ordered Mg0.75Cd0.25S0.25Se0.25Te0.5 (Cm, No. 8), at 2 GPa by DFT-r2SCAN => ε_s 8
KCuCl2 (R-3m) by DFT-PBEsol => ε_s 4
MgCd3Se2Te2 (Cmm2) by DFT-PBEsol (remark: doubtful) => ε_s 11
Ba2ZnO2Br2 (C2/m, No. 12) by DFT-r2SCAN => ε_s 11